Computed values

## FeIr4Cd3 in P4/mmm
MACE-MPA-0 (machine-learned potential) results
remark: without LO-TO splitting
top optical phonon: 212 cm-1